First-principles data

| Formula | Symmetry | Case | Theory | Net spin on the atom (in its Voronoi cell) [electrons] | Net s spin on the atom (in its PAW sphere) [electrons] | Net p spin on the atom (in its PAW sphere) [electrons] | Net d spin on the atom (in its PAW sphere) [electrons] |
|---|---|---|---|---|---|---|---|
| α-quartz SiO2 | P3221 | vacancy of O next to a vacancy of Si, charge -1, spin 1/2, about C1 symmetry, nucleus: Si with 4 O at 1.59 to 1.65 Å, 1.59 Å from the atom with the most spin | HSE06 hybrid DFT | 0.005 | -0.003 | -0.001 | 0.007 |